{"formula": "SiGe2N4", "sg": "Imma", "xc": "DFT-PBE", "remark": "doubtful: it includes the strain energy of another functional's geometry", "ΔH_mix relative to Si3N4 (Fd-3m) and Ge3N4 (Fd-3m) [meV/atom]": -6.036}